DFT results

m-HfO2, O-site F next to H at an interstitial site, charge +1, spin 1/2, on the O site with 3 Hf at a mean 2.08 Å, about C1 symmetry, nucleus: Hf with 7 O at 2.05 to 2.27 Å, 5.66 Å from the atom with the most spin | r2SCAN on HSE06 geometries (remark: hardly checked against measurements for such a metal; this charge is never the stable one; the orbital term is left out, and may be large; the isotropic part lacks core polarization) | isotropic hyperfine coupling constant of ¹⁷⁷Hf: 14.7 MHz | dipolar ¹⁷⁷Hf hyperfine coupling constant T (A∥ = a_iso + 2T): -0.39 MHz